Relaxed structures from a DFT study of Ca on Al's site next to Cl on O's site in Al2O3 (R-3c)

They can include metastable forms, forms that only their symmetry keeps from distorting, and reference structures, such as a clean host or a free molecule. Many lattices were held, and may come from another functional. Learned potentials proposed many of the starting structures, and made any amorphous part.

A supercell with the defect (75 Al, 1 Ca, 1 Cl and 113 O atoms, charge +1, net moment 1 μB), relaxed in HSE06:
190
Lattice="4.7596 10.9917 -4.3321 7.1393 -9.6178 -4.3321 -11.8989 -1.374 -4.3321" pbc="T T T"
Al -0.005 -0.003 -11.066
Al -0.015 -2.752 -10.584
Al -2.369 1.394 -10.616
Al 2.382 1.352 -10.58
O -3.183 -5.45 -9.816
O -0.947 -4.177 -9.785
O -3.112 -2.88 -9.777
O 6.237 0 -9.771
O -3.336 0.051 -9.802
O -0.717 1.274 -9.777
O -3.103 2.866 -9.761
O -0.921 4.122 -9.758
O 1.646 -2.868 -9.74
O -0.753 -1.261 -9.75
O 4.044 -1.265 -9.748
O 1.457 -0.015 -9.735
O 4.038 1.253 -9.747
O 1.657 2.835 -9.743
O -3.114 5.374 -9.736
Al -2.473 -1.257 -8.954
Al -4.83 -5.54 -8.912
Al 0.008 -5.504 -8.904
Al 2.396 -1.381 -8.9
Al 7.139 -1.381 -8.915
Al 0.003 2.747 -8.918
Al 4.757 2.741 -8.902
Al -4.76 2.752 -8.941
Al -2.395 6.868 -8.908
Al -2.491 -4.365 -8.579
Al -4.75 -8.267 -8.42
Al 2.403 -4.129 -8.432
Al -4.801 0.017 -8.444
Al 0.005 -0.007 -8.419
Al 4.774 0 -8.428
Al 9.521 0.004 -8.422
Al -2.383 4.144 -8.441
Al 2.378 4.101 -8.42
Al -4.761 8.246 -8.402
O -3.896 -1.359 -7.666
O -1.658 -0.024 -7.665
O -3.834 -9.634 -7.583
O -6.406 -8.361 -7.596
O -1.664 -8.37 -7.575
O -4.036 -6.779 -7.59
O 0.726 -6.756 -7.573
O -6.227 -5.514 -7.596
O -1.467 -5.548 -7.605
O 3.327 -5.502 -7.587
O -4.057 -4.284 -7.626
O 0.788 -4.26 -7.551
O 5.513 -4.242 -7.576
O -6.395 -2.627 -7.581
O 3.15 -2.641 -7.592
O 7.871 -2.636 -7.609
O 0.991 -1.376 -7.559
O 5.696 -1.376 -7.594
O 10.443 -1.371 -7.597
O -6.422 -0.095 -7.58
O 3.142 -0.104 -7.575
O 7.871 -0.11 -7.597
O -4.058 1.516 -7.628
O 0.733 1.479 -7.573
O 5.492 1.49 -7.598
O 10.249 1.486 -7.594
O -6.246 2.75 -7.59
O 3.307 2.744 -7.581
O 8.065 2.75 -7.603
O -1.445 2.784 -7.603
O -4.045 4.021 -7.595
O 0.733 3.998 -7.579
O 5.486 4.014 -7.58
O -6.421 5.606 -7.581
O -1.657 5.607 -7.576
O 3.11 5.597 -7.58
O -3.834 6.872 -7.57
O -6.415 8.127 -7.57
O -1.641 8.137 -7.585
O -4.025 9.724 -7.565
Cl -1.579 -2.742 -7.534
O 0.919 6.843 -7.544
Al -2.369 1.432 -6.866
Al -4.727 -2.751 -6.78
Al 9.517 -2.739 -6.806
Al 7.133 1.382 -6.763
Al -7.132 -6.874 -6.741
Al -2.393 -6.898 -6.726
Al 2.374 -6.848 -6.713
Al 4.79 -2.755 -6.737
Al -7.164 1.372 -6.732
Al 2.393 1.38 -6.74
Al -4.769 5.505 -6.745
Al -0.007 5.479 -6.74
Al 4.763 5.493 -6.737
Al -2.376 9.612 -6.735
Al 0.336 -2.778 -6.556
Al -4.765 -5.493 -6.256
Al -7.113 -1.37 -6.256
Al 7.139 -1.369 -6.267
Al -9.53 2.719 -6.288
Al 0.011 2.731 -6.258
Al -4.842 2.763 -6.32
Al 4.76 2.755 -6.263
Al -2.371 6.869 -6.264
Al 2.365 6.854 -6.26
Al 2.384 -9.591 -6.231
Al 0.007 -5.52 -6.242
Al 4.761 -5.503 -6.237
Al 2.482 -1.334 -6.25
Al 7.145 6.872 -6.235
Ca -2.409 -1.199 -5.74
O -3.145 2.726 -5.534
O 4.039 -9.736 -5.43
O 6.407 -8.158 -5.443
O 1.645 -8.126 -5.399
O -0.922 -6.884 -5.414
O 3.846 -6.869 -5.412
O -3.104 -5.653 -5.419
O 1.672 -5.616 -5.402
O 6.404 -5.646 -5.425
O -5.559 -4.036 -5.439
O -0.646 -4.037 -5.361
O 4.073 -4.022 -5.407
O -3.426 -2.99 -5.397
O 1.668 -2.774 -5.372
O 6.226 -2.755 -5.428
O -8.049 -2.733 -5.401
O -10.229 -1.488 -5.385
O 4.085 -1.48 -5.41
O -5.444 -1.445 -5.426
O -7.867 0.109 -5.406
O 1.724 0.129 -5.403
O 6.401 0.128 -5.449
O -3.307 0.648 -5.362
O -0.937 1.349 -5.412
O -10.443 1.352 -5.422
O -5.744 1.423 -5.408
O 3.859 1.387 -5.411
O -7.9 2.64 -5.416
O 1.657 2.628 -5.417
O 6.397 2.649 -5.433
O -5.497 4.237 -5.422
O -0.734 4.215 -5.416
O 4.027 4.237 -5.423
O -3.297 5.484 -5.416
O 1.453 5.48 -5.412
O 6.211 5.497 -5.413
O -0.732 6.744 -5.412
O 4.025 6.764 -5.425
O 1.649 8.357 -5.432
O 6.428 8.352 -5.387
O 3.838 9.612 -5.419
O -0.379 -1.534 -5.328
Al 4.763 -8.246 -4.578
Al -2.364 -4.184 -4.566
Al -9.513 -0.01 -4.56
Al 0.108 0.011 -4.552
Al 4.779 0.009 -4.57
Al 2.38 4.114 -4.589
Al 4.767 8.241 -4.568
Al 2.454 -4.16 -4.534
Al -4.877 0.077 -4.515
Al -2.346 4.177 -4.529
Al 2.376 -6.879 -4.084
Al -4.765 -2.801 -4.116
Al 4.776 -2.734 -4.08
Al -7.185 1.401 -4.086
Al 2.418 1.374 -4.092
Al 0.021 5.491 -4.099
Al 4.748 5.497 -4.101
Al 0.054 -2.744 -3.994
Al -2.335 1.384 -3.967
O -1.655 -2.851 -3.276
O -3.98 -1.233 -3.349
O -1.467 -0.059 -3.313
O 0.741 1.249 -3.25
O -1.643 2.867 -3.255
O 3.106 2.858 -3.251
O 0.919 4.096 -3.266
O 3.094 5.376 -3.271
O 3.118 -5.399 -3.241
O 0.955 -4.124 -3.217
O 3.15 -2.87 -3.211
O 0.783 -1.259 -3.166
O -6.229 0.023 -3.236
O 3.324 0 -3.24
O -4.034 1.295 -3.179
Al -2.383 -1.394 -2.384
Al 2.431 -1.376 -2.374
Al 0.018 2.734 -2.4
Al 0.042 -0.028 -1.897
